Q: What does r2SCAN + SOC give for trigonal Ag2MnTi2S6 (P-31m)?
A: The orbital moments (spins along [−0.01 −0.01 1], Mn) is 0.004 μB and the orbital moments (spins along [1 1 0.01], Mn) is 0.002 μB.

Task: estimate the r2SCAN+rVV10 result for monoclinic Ba3Au2As4 (C2/m).
Answer: field gradient Vzz (Au) 42.1 ×10²¹ V/m², field gradient's asymmetry (Au) 0.63, quadrupole coupling size (Au) 557 MHz and highest NQR line (Au) 297 MHz

Q: What does r2SCAN + SOC give for tetragonal TiTaNi14 (P4/mmm)?
A: The magnetic anisotropy constant is 0.0072 MJ/m³ and the magnetic anisotropy energy is 0.0020 meV per magnetic atom.

Q: What does HSE06 + SOC give for electrons as charge carriers in tetragonal TiFe4Si3 (P4/mmm)?
A: The Seebeck coefficient at 900 K (doping 1e+18 per cm³) is 17 μV/K, the Seebeck coefficient at 900 K (doping 1e+19 per cm³) is -661 μV/K, the Seebeck coefficient at 900 K (doping 1e+20 per cm³) is -490 μV/K and the Seebeck coefficient at 900 K (doping 1e+21 per cm³) is -294 μV/K.

Task: estimate the DFT-r2SCAN result for monoclinic Ba2Cu2SbO6 (C2/m).
Answer: Curie temperature 38 K, spin wave stiffness 140 meV Å² and exchange stiffness 0.35 pJ/m

Task: estimate the DFT-r2SCAN result for rhombohedral IrPt2Cu (R-3m).
Answer: field gradient Vzz (Ir) 4.99 ×10²¹ V/m², field gradient's asymmetry (Ir) 0.00, quadrupole coupling size (Ir) 98.4 MHz, highest NQR line (Ir) 49.2 MHz, field gradient Vzz (Pt) -3.28 ×10²¹ V/m² and field gradient's asymmetry (Pt) 0.00

Q: What does r2SCAN + SOC give for rhombohedral Fe3GaC (R-3m)?
A: The magnetic anisotropy constant is 0.88 MJ/m³ and the magnetic anisotropy energy is 0.10 meV per magnetic atom.

Q: What does r2SCAN+rVV10 with HSE06 band edges give for trigonal CaMg2Bi2(0001) on top of hexagonal CaIn2P2(0001) (remark: this method missed its lab check)?
A: The valence offset (film less substrate) is 0.40 eV.

Task: estimate the r2SCAN+U result for monoclinic CrP3O9 (P21/c) (600 K).
Answer: median free path (heat carriers) 4.6 nm, median speed (heat carriers) 2.6 km/s and median lifetime (heat carriers) 2.1 ps

Q: What does DFT-r2SCAN give for Cu2ZnSiTe2Se2 (Fmm2)?
A: The rms displacement at 298 K (Cu, a) is 0.125 Å, the rms displacement at 298 K (Cu, b) is 0.127 Å, the rms displacement at 298 K (Cu, c) is 0.126 Å, the rms displacement at 298 K (Zn, a) is 0.129 Å, the rms displacement at 298 K (Zn, b) is 0.112 Å and the rms displacement at 298 K (Zn, c) is 0.120 Å.

Task: estimate the DFT-r2SCAN result for triclinic CuAl3Se5 (P1).
Answer: hole polaron mass 2.0 m_e

Task: estimate the r2SCAN with HSE06 band edges result for antisite tungsten on the zinc sublattice in monoclinic Zn2WO4 (C2/c).
Answer: transition level above valence band (+3/+2) 0.13 eV, transition level above valence band (+2/+1) 0.58 eV and transition level above valence band (+1/0) 0.66 eV

Q: What does DFT-HSE06 give for interstitial scandium in cubic Sc4C3 (I-43d)?
A: The transition level above valence band (+3/+2) is 0.15 eV, the transition level below conduction band (+3/+2) is 0.86 eV, the transition level above valence band (+2/+1) is 0.62 eV and the transition level below conduction band (+2/+1) is 0.39 eV.

Task: estimate the DFT-r2SCAN result for NZP-type NaZr2(AsO4)3 (300 K).
Answer: four phonon percent of heat carrying phonons scattering 19 and tunnelling percent of conductivity 34

Q: What does r2SCAN+rVV10 with dielectric-dependent hybrid r2SCAN band edges give for cubic SiGe(110) on top of tetragonal ZnSiAs2(110) (remark: not checked against measurements)?
A: The valence offset (film less substrate) is 0.52 eV and the conduction offset (film less substrate) is -0.24 eV.

Q: What does r2SCAN + SOC give for orthorhombic YMg4Co (Pmma)?
A: The magnetic anisotropy constant is 0.069 MJ/m³ and the magnetic anisotropy energy is 0.056 meV per magnetic atom.